Calculated properties

DFT (PBEsol) run on TaAgF6 (No. 132) finished: lowest optical-branch frequency at the BZ center (negative for an imaginary mode) = 10.37 cm⁻¹, mean high-frequency relative permittivity = 2.627, polarization-averaged long-wavelength refractive index = 1.621, refractive index difference n_e − n_o = -0.007
MACE-MPA-0 (machine-learned potential) run on ordered ZnI0.5Br1.5 (No. 115) finished: lowest optical-branch frequency at the BZ center (negative for an imaginary mode) = -108.3 cm⁻¹
rVV10 run on CuSeO3 (No. 2), external pressure of 4 GPa (remark: not the ground state) finished: lowest optical-branch frequency at the BZ center (negative for an imaginary mode) = 95.11 cm⁻¹
SevenNet-0 (machine-learned potential) run on Ga2In2As3Sb (No. 156) finished: lowest optical-branch frequency at the BZ center (negative for an imaginary mode) = 28.26 cm⁻¹